Simulation summary

| Formula | System | Theory | Remark | Initial-state contribution to the Zn 1s binding energy shift from the average over Zn atoms in the defect-free film [eV] | Change in the atom's initial-state Zn 1s binding energy on introducing the defect [eV] |
|---|---|---|---|---|---|
| amorphous InGaZnO4 of low density (5.53 g/cm³) | Zn atom (bonded to 4 O; 2.89 Å from the defect) at interstitial H (charge -1; as H on metal; nearest metals In at 2.0 Å, In at 2.0 Å, Zn at 2.4 Å, Zn at 2.9 Å and In at 3.1 Å) | r²SCAN | not checked against measurements; a learned potential made the glass; usually not the lowest form at this charge; without the cell's charged background, about 0.2 eV higher per unit of positive charge; with the core hole its sign may differ | -0.33 | -0.01 |